HfRhSi [No. 62], r2SCAN structure, axes b < a < c / LAK + Boltzmann transport with a constant mean free path (remark: not checked against measurements) / three-axis average of the transverse orbital MR at a field-mean free path product of 100 T nm 1.1 % / three-axis average of the transverse orbital MR at a field-mean free path product of 1000 T nm 32 % / orbital Δρ/ρ (B ∥ I, three-axis average, Bℓ = 100 T nm) 0.52 % / orbital Δρ/ρ (B ∥ I, three-axis average, Bℓ = 1000 T nm) 14 %
bcc barium, r2SCAN structure / LAK + Boltzmann transport with a constant mean free path (remark: not checked against measurements; the structure isn't fully relaxed) / three-axis average of the transverse orbital MR at a field-mean free path product of 100 T nm 0.50 % / three-axis average of the transverse orbital MR at a field-mean free path product of 1000 T nm 28 % / orbital Δρ/ρ (B ∥ I, three-axis average, Bℓ = 100 T nm) 0.33 % / orbital Δρ/ρ (B ∥ I, three-axis average, Bℓ = 1000 T nm) 16 %
CaMg2 [P63/mmc], r2SCAN structure / r²SCAN + Boltzmann transport with a constant mean free path (remark: not checked against measurements) / three-axis average of the transverse orbital MR at a field-mean free path product of 100 T nm 6.3 % / three-axis average of the transverse orbital MR at a field-mean free path product of 1000 T nm 120 % / orbital Δρ/ρ (B ∥ I, three-axis average, Bℓ = 100 T nm) 2.6 % / orbital Δρ/ρ (B ∥ I, three-axis average, Bℓ = 1000 T nm) 31 %
KAu4In2 [No. 140], r2SCAN structure / HSE06 + Boltzmann transport with a constant mean free path (remark: not checked against measurements) / three-axis average of the transverse orbital MR at a field-mean free path product of 100 T nm 7.2 % / three-axis average of the transverse orbital MR at a field-mean free path product of 1000 T nm 110 % / orbital Δρ/ρ (B ∥ I, three-axis average, Bℓ = 100 T nm) 4.1 % / orbital Δρ/ρ (B ∥ I, three-axis average, Bℓ = 1000 T nm) 44 %
ZrPtGa [No. 189], r2SCAN structure / PBEsol + Boltzmann transport with a constant mean free path (remark: not checked against measurements) / three-axis average of the transverse orbital MR at a field-mean free path product of 100 T nm 0.87 % / three-axis average of the transverse orbital MR at a field-mean free path product of 1000 T nm 43 % / orbital Δρ/ρ (B ∥ I, three-axis average, Bℓ = 100 T nm) 0.61 % / orbital Δρ/ρ (B ∥ I, three-axis average, Bℓ = 1000 T nm) 24 %
LaNiIn [No. 189], r2SCAN structure / PBEsol + Boltzmann transport with a constant mean free path (remark: not checked against measurements) / three-axis average of the transverse orbital MR at a field-mean free path product of 100 T nm 2.7 % / three-axis average of the transverse orbital MR at a field-mean free path product of 1000 T nm 69 % / orbital Δρ/ρ (B ∥ I, three-axis average, Bℓ = 100 T nm) 1.4 % / orbital Δρ/ρ (B ∥ I, three-axis average, Bℓ = 1000 T nm) 26 %
Ta5Sb4 [No. 87], r2SCAN structure / LAK + Boltzmann transport with a constant mean free path (remark: not checked against measurements) / three-axis average of the transverse orbital MR at a field-mean free path product of 100 T nm 3.1 % / three-axis average of the transverse orbital MR at a field-mean free path product of 1000 T nm 82 % / orbital Δρ/ρ (B ∥ I, three-axis average, Bℓ = 100 T nm) 2.2 % / orbital Δρ/ρ (B ∥ I, three-axis average, Bℓ = 1000 T nm) 51 %
Ni2TaGa [No. 225], r2SCAN structure / PBEsol + Boltzmann transport with a constant mean free path (remark: not checked against measurements; the lattice has imaginary phonons at 295 K in one or more functionals) / three-axis average of the transverse orbital MR at a field-mean free path product of 100 T nm 0.57 % / three-axis average of the transverse orbital MR at a field-mean free path product of 1000 T nm 34 % / orbital Δρ/ρ (B ∥ I, three-axis average, Bℓ = 100 T nm) 0.20 % / orbital Δρ/ρ (B ∥ I, three-axis average, Bℓ = 1000 T nm) 4.0 %
B2 IrAl, r2SCAN structure / LAK + Boltzmann transport with a constant mean free path (remark: not checked against measurements) / three-axis average of the transverse orbital MR at a field-mean free path product of 100 T nm 1.5 % / three-axis average of the transverse orbital MR at a field-mean free path product of 1000 T nm 47 % / orbital Δρ/ρ (B ∥ I, three-axis average, Bℓ = 100 T nm) 0.17 % / orbital Δρ/ρ (B ∥ I, three-axis average, Bℓ = 1000 T nm) 2.7 %
BaAg5 [No. 191], r2SCAN structure / HSE06 + Boltzmann transport with a constant mean free path (remark: not checked against measurements) / three-axis average of the transverse orbital MR at a field-mean free path product of 100 T nm 3.9 % / three-axis average of the transverse orbital MR at a field-mean free path product of 1000 T nm 70 % / orbital Δρ/ρ (B ∥ I, three-axis average, Bℓ = 100 T nm) 2.0 % / orbital Δρ/ρ (B ∥ I, three-axis average, Bℓ = 1000 T nm) 32 %
V3GeN [No. 63], r2SCAN structure, axes a < c < b / r²SCAN with spin–orbit coupling + Boltzmann transport with a constant mean free path (remark: not checked against measurements; a lower, magnetic state may exist) / three-axis average of the transverse orbital MR at a field-mean free path product of 100 T nm 2.3 % / three-axis average of the transverse orbital MR at a field-mean free path product of 1000 T nm 44 % / orbital Δρ/ρ (B ∥ I, three-axis average, Bℓ = 100 T nm) 0.78 % / orbital Δρ/ρ (B ∥ I, three-axis average, Bℓ = 1000 T nm) 14 %
HfOsP [No. 189], r2SCAN structure / PBEsol + Boltzmann transport with a constant mean free path (remark: not checked against measurements) / three-axis average of the transverse orbital MR at a field-mean free path product of 100 T nm 2.5 % / three-axis average of the transverse orbital MR at a field-mean free path product of 1000 T nm 61 % / orbital Δρ/ρ (B ∥ I, three-axis average, Bℓ = 100 T nm) 1.3 % / orbital Δρ/ρ (B ∥ I, three-axis average, Bℓ = 1000 T nm) 28 %